{"formula": "monoclinic Br5HNp", "sg": "C2/c", "xc": "r2SCAN+rVV10", "in-plane effective mass of holes [m_0]": 2.1, "density of states effective mass of holes [m_0]": 2.7, "effective density of states for holes at T = 300 K [cm⁻³]": 1.1e+20, "valence-band separation Ev1 − Ev2 within the VBM spin channel [eV]": 0.08, "depth of the opposite-spin valence-band top below the VBM [eV]": 0.62}
{"formula": "monoclinic C12H8CuN4O2", "sg": "P2_1", "xc": "r2SCAN+rVV10", "in-plane effective mass of holes [m_0]": 9.8, "density of states effective mass of holes [m_0]": 5.8, "effective density of states for holes at T = 300 K [cm⁻³]": 3.5e+20, "valence-band separation Ev1 − Ev2 within the VBM spin channel [eV]": 0.09, "depth of the opposite-spin valence-band top below the VBM [eV]": 0.06}
{"formula": "triclinic Co3Se12Ta4", "sg": "P-1", "xc": "r2SCAN+rVV10", "in-plane effective mass of holes [m_0]": 0.32, "density of states effective mass of holes [m_0]": 2.2, "effective density of states for holes at T = 300 K [cm⁻³]": 7.9e+19, "valence-band separation Ev1 − Ev2 within the VBM spin channel [eV]": 0.03, "depth of the opposite-spin valence-band top below the VBM [eV]": 0.01}
{"formula": "triclinic C24H16Cu4N30", "sg": "P-1", "xc": "r2SCAN+rVV10", "in-plane effective mass of holes [m_0]": 22, "density of states effective mass of holes [m_0]": 7.5, "effective density of states for holes at T = 300 K [cm⁻³]": 5.2e+20, "valence-band separation Ev1 − Ev2 within the VBM spin channel [eV]": 0.23, "depth of the opposite-spin valence-band top below the VBM [eV]": 0.26}
{"formula": "monoclinic Br6NpSc", "sg": "C2/m", "xc": "r2SCAN+rVV10", "in-plane effective mass of holes [m_0]": 2.8, "density of states effective mass of holes [m_0]": 2.5, "effective density of states for holes at T = 300 K [cm⁻³]": 1e+20, "valence-band separation Ev1 − Ev2 within the VBM spin channel [eV]": 0.05, "depth of the opposite-spin valence-band top below the VBM [eV]": 1.65}
{"formula": "monoclinic C14H16MnN2O6", "sg": "P2_1/c", "xc": "r2SCAN+rVV10", "in-plane effective mass of holes [m_0]": 26, "density of states effective mass of holes [m_0]": 12, "effective density of states for holes at T = 300 K [cm⁻³]": 1.1e+21, "valence-band separation Ev1 − Ev2 within the VBM spin channel [eV]": 0.00, "depth of the opposite-spin valence-band top below the VBM [eV]": 2.04}
{"formula": "monoclinic F6Hg3MoTe2", "sg": "C2/m", "xc": "r2SCAN+U+rVV10", "in-plane effective mass of holes [m_0]": 3.9, "density of states effective mass of holes [m_0]": 2.4, "effective density of states for holes at T = 300 K [cm⁻³]": 9.2e+19, "valence-band separation Ev1 − Ev2 within the VBM spin channel [eV]": 0.08, "depth of the opposite-spin valence-band top below the VBM [eV]": 1.22}
{"formula": "monoclinic Cl12HgMn5", "sg": "C2/m", "xc": "r2SCAN+U+rVV10", "in-plane effective mass of holes [m_0]": 2.2, "density of states effective mass of holes [m_0]": 4.7, "effective density of states for holes at T = 300 K [cm⁻³]": 2.5e+20, "valence-band separation Ev1 − Ev2 within the VBM spin channel [eV]": 0.00, "depth of the opposite-spin valence-band top below the VBM [eV]": 0.04}